1. clean W(110) surface, reaction SiH3(NiPr2) → SiH3* + NiPr2* (SiH3(NiPr2) = (diisopropylamino)silane), cell footprint 1.13 nm²: r2SCAN+rVV10 q_Bader of the reacting W atom at the transition state 0.50 e, q_Bader of the reacting Si atom at the transition state 1.32 e, q_Bader of the reacting N atom at the transition state -1.14 e